First-principles data

gas-phase dissociation SiF(NMe2)3⁺ → Si(NMe2)3⁺ + F
functional: ωB97M-V//ωB97X-D3(BJ)
remark: not checked against measurements
ΔE_diss(0 K): 4.24 eV

B19 WIr
functional: HSE
remark: not checked against measurements
ρ₀λ product along a (constant mean free path approximation): 7.12 ×10⁻¹⁶ Ω m²
(ρ₀λ)_b, constant mean free path: 6.95 ×10⁻¹⁶ Ω m²
ρλ along the c axis at constant λ: 9.85 ×10⁻¹⁶ Ω m²
ρλ averaged over directions at constant λ: 7.77 ×10⁻¹⁶ Ω m²

low quartz (silicon dioxide), vanadium replacing Si, total magnetic moment 0 μB for q = +1 and 1 μB for q = 0
functional: r²SCAN
remark: such values missed their lab check
PL FWHM (0 K, electron capture, initial charge +1): 0.67 eV
emission linewidth at 0 K for hole capture by the 0 charge state: 0.65 eV

cleavage of the Ge–Si bond by aqueous HF₂⁻ in the Ge(OH)₂F-SiH₃ cluster model of SiGe, 3 additional explicit water molecules, 1 M etchant, associative mechanism
functional: ωB97M-V/C-PCM//B3LYP-D4
remark: this method missed its lab check
ΔG of the reactant complex vs. separated reactants (25 °C): 11.8 kJ mol⁻¹
Gibbs free energy of the first transition state (Ge-F bond formation and H transfer) relative to the separated reactants at 25 °C: 26.3 kJ mol⁻¹
relative free energy ΔG of the adduct IM1 at 25 °C (separated reactants taken as zero): 1.9 kJ mol⁻¹
Gibbs free energy ΔG at 25 °C of the second transition state, in which the Ge–F bond forms and hydrogen is transferred, referenced to infinitely separated reactants: 54.0 kJ mol⁻¹
Gibbs free energy change from the separated reactants to the second intermediate, an adduct, at 25 °C: 19.0 kJ mol⁻¹
TS3 free energy vs. free reactants (Ge-Si bond rupture, 25 °C): 145.3 kJ mol⁻¹

gas-phase dissociation MoCp2Br2 → MoCpBr2 + Cp
functional: B2GP-PLYP-D3(BJ)//ωB97X-D3(BJ)
remark: not checked against measurements
bond dissociation energy (BDE) at 0 K: 3.25 eV

InGaZnO₄ with an amorphous structure, O atom (bonded to 1 In, 1 Ga and 2 Zn at 1.86 to 2.26 Å), pristine, quenched model 3
functional: r2SCAN with semicore states
remark: such values missed their lab check; a learned potential made the glass
¹⁷O quadrupolar coupling constant C_Q: -2.72 MHz

gaseous GeClBr3, name: tribromochlorogermane
functional: binary-encounter-Bethe (BEB) theory on Hartree-Fock orbitals with an ωB97M-V threshold
remark: not checked against measurements
maximum total electron-impact ionization cross section: 16.8 Å²
electron energy E_max at peak ionization cross section: 65 eV

O vacancy in the vicinity of the a-InGaZnO₄/a-HfO₂ interface, d = 6.3 Å from interface 1 into a-InGaZnO₄, first shell 2 Ga / 1 In, EF = EV (a-InGaZnO₄), μ ref. O₂ molecule
functional: r²SCAN
remark: one site in one model; a nearby site is lower; a lower state of another sort isn't counted; not converged with the cell's size; a lower structure may be missing; not checked against measurements
E_f (q = +2): 0.90 eV

zircon-type hafnium orthosilicate, Y_Hf defect, lowest-energy configuration for each charge state
functional: HSEsol
remark: not checked against measurements
relaxation volume of the defect with charge -1, electron chemical potential at the VBM: 8.7 Å³
relaxation volume for q = -1, EF at the CBM: 5.1 Å³
dΔE_f/dε for (001) in-plane biaxial strain (positive in tension), q = -1, εF = 0 at the VBM: -180 meV/%
dE_f/dε (uniaxial stress ∥ [100], tensile ε > 0, q = -1, EF = E_VBM): -85 meV/%

bromellite (beryllia), N_O defect
functional: r²SCAN
shortest N–O separation, defect charge +4: 1.32 Å
magnitude of the N displacement from its lattice site for defect charge +4: 1.60 Å
shortest N–O separation, defect charge +3: 1.30 Å
magnitude of the N displacement from its lattice site for defect charge +3: 1.21 Å
shortest N–O separation, defect charge +2: 1.48 Å
magnitude of the N displacement from its lattice site for defect charge +2: 0.66 Å

gas-phase reaction SiH3(GeH3) → SiH2 + GeH4
functional: CCSD(T)//ωB97M-V
remark: the same calculation in ωB97M-V missed its lab check; the saddle lies below the separated products
enthalpy of activation at 298 K (one step): 206.2 kJ mol⁻¹

amorphous MoO3 with 4.1 OH per nm² (a model of molybdenum's native oxide) versus amorphous SiO2 with 4.1 OH per nm², initial uptake of MoCl5 after the inhibitor trimethoxy(propyl)silane (100 Pa; a layer with a one-molecule gap in each cell wherever it stays), precursor at 10 Pa
functional: transition-state theory on rev-vdW-DF2//r2SCAN+rVV10 (no better than guessing on published processes)
remark: this method missed its lab check on sticking probabilities; first steps on ideal surfaces, not a film's selectivity; one patch of a glass that a learned potential made; the limits are for a further step that takes 1 s or no time; the slab has a lower form; this approach missed its lab check on selectivity; uptake on SiO2 may be too low; uptake on oxidised Mo is rough
lower limit of the base-10 logarithm of the rate of uptake on oxidised Mo relative to that on SiO₂ at 250 °C: -1.5
lower limit of the base-10 logarithm of the rate of uptake on oxidised Mo relative to that on SiO₂ at 400 °C: -1.1
lower limit of the base-10 logarithm of the rate of uptake on oxidised Mo relative to that on SiO₂ at 550 °C: -0.9
upper limit of the base-10 logarithm of the uptake rate on oxidised molybdenum relative to SiO₂ at 250 °C: 1.9
upper limit of the base-10 logarithm of the uptake rate on oxidised molybdenum relative to SiO₂ at 400 °C: 2.2
upper limit of the base-10 logarithm of the uptake rate on oxidised molybdenum relative to SiO₂ at 550 °C: 2.0

clean (111) surface of Cu, reaction MoO2Cl2 → MoO2Cl* + Cl* (dissociative adsorption), surface supercell of 0.88 nm²
functional: RPBE//r2SCAN+rVV10
remark: r2SCAN+rVV10 missed its lab check on barriers; a barrierless path may exist; a higher saddle may lie on the way; the saddle covers only a later part of the step
activation energy from the start of the reaction path: 0.22 eV
transition-state energy relative to the separated reactants: 0.49 eV
reverse barrier: 0.23 eV
overall activation energy, largest rise from any state to a later one: 0.49 eV

symmetrical Σ83 tilt boundary in f.c.c. iridium with boundary plane (119) and misorientation axis [11̄0]
functional: RPBE
remark: not checked against measurements
work of separation per unit area: 3.79 J m⁻²

otherwise adsorbate-free Al₀.₅Ga₀.₅As(110) surface, reaction CH3* + H* → CH4(g) (recombinative desorption) at two bonded surface atoms (Ga-CH3 and As-H), surface supercell of 1.36 nm²
functional: transition-state theory on rev-vdW-DF2//r2SCAN+rVV10
remark: r2SCAN+rVV10 missed its lab check on barriers; a higher saddle may lie on the way; one random arrangement of the alloy
log10 of the rate coefficient for crossing the barrier, in s⁻¹, at 400 °C: 2.5
log10 of the rate coefficient for crossing the barrier, in s⁻¹, at 550 °C: 4.4
log10 of the rate coefficient for crossing the barrier, in s⁻¹, at 700 °C: 5.7

cubic BAs in F-43m, P on B's site, charge +1, 1 unpaired electron
functional: HSE06 (partly with r2SCAN force constants) + T-matrix
remark: not checked against measurements; leaves out scattering by the defect's spin or reorientation; rough, as its electronic state depends on the k-points
resonance frequency for phonon scattering: 2.4 THz

elementary step *Al(N(CH₃)₂)(C₂H₅) → *Al(N(CH₃)₂) + *C₂H₅ on Al₃Ta(110) (Al termination)
functional: RPBE//rev-vdW-DF2
remark: the saddle has no imaginary mode on a rigid slab
activation barrier relative to the adsorbed reactant: 0.85 eV

GaN(0001), with OH on three in four of the top Ga atoms and H2O on the rest, reaction O-H* + SiMe3(NMe2) → O-SiMe3* + HNMe2 (SiMe3(NMe2) = (dimethylamino)trimethylsilane), 1.05 nm² cell
functional: optB88-vdW//r2SCAN+rVV10
remark: not checked against measurements; the polar slab has an unscreened field; the slab has a lower form
final-state energy with products adsorbed, relative to reactants at infinite separation: -1.00 eV
energy of the separated products relative to the separated reactants: -0.59 eV
product desorption energy: 0.41 eV

reaction SiHF₂I(g) + e⁻ → SiF₂I⁺(g) + H⁻(g) + e⁻
functional: ωB97M-V//ωB97X-D3(BJ)
remark: not checked against measurements
thermochemical threshold Eth(0 K): 11.26 eV

[Co(CO₃)(H₂O)₄] in water, distorted octahedral, quartet, ligand bound by 2 O; ligand, in any protonation state: carbonate
functional: ωB97M-V/SMD//B3LYP-D4 with no outer waters
WBI(Co–O_ligand): 0.21
minimum Co–water Wiberg bond order: 0.14
largest Co–O(water) Wiberg bond index: 0.15

purple gold in Fm3̄m, Clᵢ defect
functional: RPBE + defect scattering theory
remark: not checked against measurements; a host atom left its site as it relaxed; spin-orbit coupling would change it
specific residual resistivity (dilute limit): 14.2 μΩ cm per at.%

O vacancy in the vicinity of the a-In₂O₃/a-HfO₂ interface, 6.5 Å from interface 2 on the amorphous In₂O₃ side, bonded to 4 In atoms, EF at the valence-band top of amorphous In₂O₃, relative to molecular O₂
functional: HISS
remark: one site in one model; not converged with the cell's size; a lower structure may be missing; not checked against measurements
E_f (q = +2): -2.26 eV

Br atom transfer from adsorbed SiBr₂I to the Si-terminated Mo₃Si(110) surface, leaving SiBrI*
functional: r2SCAN+rVV10//rev-vdW-DF2
remark: not checked against measurements
reaction energy with each species adsorbed separately: 0.05 eV

vapor-phase elimination of atomic H from SiH₂(AsH₃) to give SiH(AsH₃)
functional: B2GP-PLYP-D3(BJ)//ωB97X-D3(BJ)
remark: not checked against measurements
bond dissociation energy (BDE) at 0 K: 3.14 eV